Crystal; Symmetry; Theory; Result
VMg3O4; P2/c; r²SCAN+U; "√⟨u_a²⟩ of O at 298 K 0.063 Å; rms displacement of O along the b axis at 298 K 0.064 Å; √⟨u_c²⟩ of O at 298 K 0.064 Å"
LiPr2C2N4F3; C2/c; r²SCAN; "√⟨u_a²⟩ of F at 298 K 0.099 Å; rms displacement of F along the b axis at 298 K 0.097 Å; √⟨u_c²⟩ of F at 298 K 0.101 Å"
ZnMg3O4; R-3m; r²SCAN; "√⟨u_c²⟩ of Mg at 298 K 0.065 Å; root-mean-square displacement of magnesium perpendicular to the c axis at 298 K 0.064 Å; √⟨u_c²⟩ of Zn at 298 K 0.068 Å; root-mean-square displacement of zinc perpendicular to the c axis at 298 K 0.071 Å; √⟨u_c²⟩ of O at 298 K 0.065 Å; root-mean-square displacement of oxygen perpendicular to the c axis at 298 K 0.066 Å"
RbSeF5; Pnma; r²SCAN; "√⟨u_a²⟩ of Rb at 298 K 0.185 Å; rms displacement of Rb along the b axis at 298 K 0.171 Å; √⟨u_c²⟩ of Rb at 298 K 0.165 Å; √⟨u_a²⟩ of Se at 298 K 0.149 Å; rms displacement of Se along the b axis at 298 K 0.148 Å; √⟨u_c²⟩ of Se at 298 K 0.141 Å"
chromium carbodiimide; R-3c; r²SCAN; "√⟨u_c²⟩ of Cr at 298 K 0.059 Å; root-mean-square displacement of chromium perpendicular to the c axis at 298 K 0.072 Å; √⟨u_c²⟩ of C at 298 K 0.069 Å; root-mean-square displacement of carbon perpendicular to the c axis at 298 K 0.084 Å; √⟨u_c²⟩ of N at 298 K 0.071 Å; root-mean-square displacement of nitrogen perpendicular to the c axis at 298 K 0.094 Å"
Mn2CrV3(PO4)6; P1; r²SCAN+U; "√⟨u_a²⟩ of V at 298 K 0.064 Å; rms displacement of V along the b axis at 298 K 0.064 Å; √⟨u_c²⟩ of V at 298 K 0.063 Å; √⟨u_a²⟩ of P at 298 K 0.066 Å; rms displacement of P along the b axis at 298 K 0.065 Å; √⟨u_c²⟩ of P at 298 K 0.065 Å"
ZnTe; P6422; r²SCAN+rVV10; "√⟨u_c²⟩ of Zn at 298 K 0.142 Å; root-mean-square displacement of zinc perpendicular to the c axis at 298 K 0.134 Å; √⟨u_c²⟩ of Te at 298 K 0.125 Å; root-mean-square displacement of tellurium perpendicular to the c axis at 298 K 0.105 Å"
AgSH; Aem2; r²SCAN+rVV10; "√⟨u_a²⟩ of Ag at 298 K 0.219 Å; rms displacement of Ag along the b axis at 298 K 0.205 Å; √⟨u_c²⟩ of Ag at 298 K 0.173 Å; √⟨u_a²⟩ of H at 298 K 0.270 Å; rms displacement of H along the b axis at 298 K 0.312 Å; √⟨u_c²⟩ of H at 298 K 0.235 Å"
AlSr3HO4; I4/mcm; r²SCAN; "√⟨u_c²⟩ of Sr at 298 K 0.082 Å; root-mean-square displacement of strontium perpendicular to the c axis at 298 K 0.085 Å; √⟨u_c²⟩ of Al at 298 K 0.058 Å; root-mean-square displacement of aluminum perpendicular to the c axis at 298 K 0.071 Å; √⟨u_c²⟩ of O at 298 K 0.082 Å; root-mean-square displacement of oxygen perpendicular to the c axis at 298 K 0.106 Å"
CaTa2O11P2; C2/c; r²SCAN; "√⟨u_a²⟩ of P at 298 K 0.062 Å; rms displacement of P along the b axis at 298 K 0.070 Å; √⟨u_c²⟩ of P at 298 K 0.061 Å; √⟨u_a²⟩ of O at 298 K 0.097 Å; rms displacement of O along the b axis at 298 K 0.093 Å; √⟨u_c²⟩ of O at 298 K 0.092 Å"
Mo2Nd2O7; I41/a; r²SCAN+U; "√⟨u_c²⟩ of Nd at 298 K 0.082 Å; root-mean-square displacement of neodymium perpendicular to the c axis at 298 K 0.082 Å; √⟨u_c²⟩ of Mo at 298 K 0.055 Å; root-mean-square displacement of molybdenum perpendicular to the c axis at 298 K 0.056 Å; √⟨u_c²⟩ of O at 298 K 0.076 Å; root-mean-square displacement of oxygen perpendicular to the c axis at 298 K 0.077 Å"
CoLiK2H6; P-3m1; r²SCAN; "√⟨u_c²⟩ of K at 298 K 0.172 Å; root-mean-square displacement of potassium perpendicular to the c axis at 298 K 0.135 Å; √⟨u_c²⟩ of Li at 298 K 0.123 Å; root-mean-square displacement of lithium perpendicular to the c axis at 298 K 0.145 Å; √⟨u_c²⟩ of Co at 298 K 0.113 Å; root-mean-square displacement of cobalt perpendicular to the c axis at 298 K 0.112 Å"